According to r²SCAN molecular dynamics, the recoil ejection of H from the surface of Si0.5Ge0.5(100)-(2×1):H surface with one H bonded to each dimer atom (θ = 50° from the outward normal, φ random over open azimuths, highest atom H bound to the surface by 1 H-Ge bond, ER = 4.046 eV, 1.22 nm² cell, T = 0 K, one trajectory) has a pull-back force on H at 3.5 fs of 2.19 eV/Å, a pull-back force on H at 10.19 fs of 0.33 eV/Å, a pull-back force on H at 22.13 fs of 0.06 eV/Å, a pull-back force on H at 38.02 fs of 0.02 eV/Å and a pull-back force on H at 56.94 fs of 0.02 eV/Å.
At the r²SCAN molecular dynamics level, the recoil ejection of H from the surface of H-terminated Si(100)-(2×1) (one H per dimer atom) after addition of 1.7 HF per nm² (3.699 eV H recoil perpendicular to and away from the surface, outermost site, 1 H–Si surface bond, cell area 1.18 nm², 0 K, one run) shows a pull-back force on H at 2.14 fs of 2.96 eV/Å, a pull-back force on H at 4.97 fs of 2.39 eV/Å, a pull-back force on H at 9.26 fs of 0.77 eV/Å and a pull-back force on H at 15.42 fs of 0.32 eV/Å.